| formula | space group | case | functional | cell volume per atom [Å^3/atom] |
|---|---|---|---|---|
| Mn<sub>3</sub>Nb<sub>2</sub>Ta | I4/mmm | I4/mmm ordering, 56% unlike pairs | MACE-MPA-0 (machine-learned potential) | 14 |